[revTPSS] Zr7AlN2 (space group Fm-3m, #225): calculated band gap = 0.00 eV
[r2SCAN0] calcium hydride (space group Fm-3m, #225), -0.5% biaxial strain parallel to (001): calculated band gap = 1.97 eV
[HISS+SOC] 2H-tantalum diselenide (space group P63/mmc, #194), [11-20] axis strained uniaxially by -3%: calculated band gap = 0.00 eV; vs observed: unstrained TaSe2 (2H, P63/mmc): band gap 0 eV (a metal, no gap)
[GGA-PBEsol] LaHgGa2Al4 (space group P4/mmm, #123): calculated band gap = 0.00 eV
[HSE] SrAg6Si2 (space group P4/mmm, #123): calculated band gap = 0.00 eV
[HSE] Be2Zn3Se3Te2 (space group R3m, #160), under 1 GPa pressure: calculated band gap = 1.94 eV
[r2SCAN+rVV10] AlBiS (space group C2/m, #12): calculated band gap = 0.86 eV
[HSE06+D3(BJ)] C50H56F4N4O2 (space group P-1, #2) (remark: doubtful: the cell isn't fully relaxed): calculated band gap = 0.79 eV
[r2SCAN+rVV10] PbP (space group R-3m, #166): calculated band gap = 0.00 eV
[LDA] RbLiGeF6 (space group P312): calculated band gap = 6.04 eV
[LDA] Nb2Mn3Pt (space group P63/mmc): calculated band gap = 0.00 eV
[r2SCAN+SOC] NbMoPt6 (space group P4/mmm, #123), -1.5% biaxial strain parallel to (001): calculated band gap = 0.00 eV